- the reaction Ti(CH3)Cl3* + H* → TiCl3* + CH4* on Si-terminated C54-TiSi2(111) precovered with 17.6 H per nm², 1.36 nm² cell: rev-vdW-DF2 (remark: the layer has a lower arrangement that the search missed; the barrier may be far too high, as the path may not begin at the reactant's lowest pose; the surface itself rearranges; the layer rearranges into a higher form than its reference, and a lower one may exist; the search may have missed a lower arrangement of the layer; may include a further rebuilding of the surface) TS Ti···C distance (bond cleavage) 2.27 Å, d$_{TS}$(C-H), forming bond 1.57 Å, rigid-slab imaginary frequency at the first-order saddle point, given as a positive number 988 cm^-1, Bader charge on the adsorbate in the transition state (net) -0.75 e, ZPE difference between transition state and initial state -0.06 eV